First-principles data

HSE06 gives a neutral Si vacancy (next to 3 Al and 6 Y) in YAlSi [P31m] (27-atom cell, from the pure elements) (remark: doubtful: it includes the strain energy of another functional's geometry) a defect formation energy of 2.24 eV.
BEEF-vdW predicts that a neutral H interstitial in BaLaFeBiO6 [Cm] (30-atom cell) has an electronic density of states near the Fermi level (within about 0.4 eV) of 0.168 states/eV per atom, a degree of spin polarisation around EF of -1.02 %, a total magnetization of the cell of 13 Bohr magnetons and a largest atomic spin magnetic moment of 3.683 Bohr magnetons.
HSE12s gives YRuSb2(100) surface [P4/nmm, No. 129] (slab thickness = 13.0 Å) an E_vac − EF of 4.02 eV.
PBEsol predicts that ZrGe2O6(10-11) surface [P-31m, No. 162] (slab thickness = 12.4 Å) has a calculated minimum direct band gap of 3.263 eV.
PBEsol+DMFT gives the (010) surface of MnSnSb2O8 [Cmmm] (6.8 Å film) (remark: not the ground state) a calculated band gap of 1.39 eV.
HISS gives RaAg2SnSe4 [I222, No. 23] a calculated band gap of 1.49 eV.
PBEsol gives CoNi3Cu2Al6 [P4mm, No. 99] an enthalpy of formation of -0.51 eV per atom.
PBEsol gives a neutral nitrogen-site vacancy (site 1 of 7) in Zr4Mo4CN7 [Pm, No. 6] (32 atoms/cell) an electronic density of states near the Fermi level (within about 0.4 eV) of 0.422 states/eV per atom.
HSE06+D3(BJ) gives neutral interstitial tellurium in HfTi4Se8Te2 [P-3m1, No. 164] (45-atom cell, μi = μi(pure element)) (remark: doubtful: it includes the strain energy of another functional's geometry) a defect formation energy of 1.67 eV.
r2SCAN gives niobium on the zinc site in CZTS [I-42m, No. 121] (1-in-4 replacement) a lattice parameter a of 5.525 Å, a c-axis lattice parameter of 10.66 Å, an average distance from the impurity site to the 4 nearest atoms of 2.314 Å and a relative change in mean atomic volume of 2.632 %.
HSE06 predicts that the (100) surface of YPd2Sn2 [P4/nmm] (8.8 Å film) has an electronic density of states near the Fermi level (within about 0.2 eV) of 0.403 states/eV per atom.
MACE-MPA-0 (machine-learned potential) gives MgAgCu2 [I-4m2, No. 119] an enthalpy of formation of -0.05 eV per atom.
v2-sregTM predicts that Ni3AuSn6(11-20) surface [R-3m, No. 166] (slab thickness = 6.4 Å) has an E_vac − EF of 4.49 eV.
BLYP gives platinum on the cobalt site in Heusler FeCo2Ge (1-in-16 replacement) (remark: doubtful) a degree of spin polarisation around EF of -67.81 %.
HSE03 predicts that the (100) surface of USbTe [P4/nmm] (6.4 Å film) has a largest atomic spin magnetic moment of 2.565 Bohr magnetons.
r2SCAN gives Bi substituting for S in Mg2AgInS4 [I-42m] (5% Bi) a calculated max. energy gap near EF of 0.730 eV and a calculated energy gap between occupied and unoccupied states of 0.730 eV.
HSE03 predicts that V2Sn3S10 [C2/m, No. 12] has a calculated band gap of 0.00 eV.
HSE06 gives the (11-20) surface of MnHgSe2 [R-3m] (8.4 Å film) a net magnetization of 0.75 Bohr magnetons per atom.
MVS predicts that cobalt(111) surface [Fm-3m, No. 225] (slab thickness = 4.0 Å) has an electronic density of states near the Fermi level (within about 0.2 eV) of 0.900 states/eV per atom, a degree of spin polarisation around EF of -73.87 % and a largest atomic spin magnetic moment of 1.818 Bohr magnetons.
SG4 predicts that Sc2Ni6Si(0001) surface [P-3m1, No. 164] (slab thickness = 21.2 Å) (remark: doubtful: it includes the strain energy of another functional's geometry) has a surface energy per unit area of 1.85 J/m^2.
MEAM (force field) gives MoPd7 [I4/mmm, No. 139] a V/N of 14.8 Å³/atom.
HSE06 predicts that CaAu2AgAl2(10-10) surface [P-3m1, No. 164] (slab thickness = 7.7 Å) has a calculated band gap of 0.00 eV.
SCAN+rVV10 gives a neutral antimony-site vacancy (next to 4 Ga) in InGa5As3Sb3 [Pm, No. 6] (24-atom cell, μi = μi(pure element)) (remark: doubtful: it includes the strain energy of another functional's geometry) a defect formation energy of 2.68 eV.
r2SCAN predicts that a neutral zinc-on-silicon antisite in Cu2ZnSiSe3Te [Cm, No. 8] (32-atom cell, μi = μi(pure element)) has a defect formation energy of -0.20 eV.
PBEsol predicts that a thin (001)-oriented layer of ZrMnGe (about 14 Å thick, orientation given in the ordered crystal's axes, with hafnium in place of the outermost zirconium) has an E_vac − EF of 3.60 eV.
r2SCAN+rVV10 gives molybdenum on the titanium site in TiMn2Pt [P4/mmm, No. 123] (1-in-8 replacement) a substitution energy E_sub of 1.66 eV.
LDA predicts that Sc2Si3(100) surface [Fdd2, No. 43] (slab thickness = 9.0 Å) (remark: doubtful: it includes the strain energy of another functional's geometry) has a surface energy per unit area of 1.44 J/m^2.
PBEsol+DMFT predicts that vanadium on the tantalum site (next to 1 S and 5 Se) in TaWSSe3 [Cm, No. 8] (1-in-4 replacement) has a long-time d-shell moment in the paramagnet (maximum over sites) of 1.198 Bohr magnetons and a max. instantaneous d moment of 2.104 Bohr magnetons.
LDA predicts that Pb8Sn4S9BrSe2 [Cm] (close pair) (remark: doubtful: a label or description may not fit the structure that was computed) has a pair interaction energy (negative = attractive) of 0.203 eV.
Measurements on undoped HfS3 (ZrSe3 type, P21/m) find an optical gap of 2.8 eV (optical absorption). DD-r2SCANH predicts that bismuth on the hafnium site in hafnium trisulfide [P21/m, No. 11] (1-in-8 replacement) has a calculated max. energy gap near EF of 1.379 eV, a total magnetization of the cell of 0.999 Bohr magnetons and a largest atomic spin magnetic moment of 0.153 Bohr magnetons.
r2SCAN predicts that a neutral tellurium-site vacancy (next to 3 Hg and 1 Zn) in HgZn2STe2 [P3m1, No. 156] (24 atoms/cell) has a mean radial shift ⟨Δr⟩ of the defect's first neighbours (negative if inward) of -0.381 Å and a maximum atomic displacement in the host lattice of 0.725 Å.
r2SCAN predicts that Co3Ni3Cu(0001) surface [P63/m, No. 176] (slab thickness = 10.0 Å) has a net magnetization of 1.13 Bohr magnetons per atom.